Formula  Symmetry  Functional  Reflectivity at 450 nm [%]  Reflectivity at 550 nm [%]  Reflectivity at 633 nm [%]  Reflectivity at 650 nm [%]
tetragonal intermetallic LaPt<sub>3</sub>Sn  P4mm  r2SCAN meta-GGA  49  54  59  58
orthorhombic intermetallic CaAl<sub>3</sub>  Pmmn  r2SCAN meta-GGA  69  65  64  64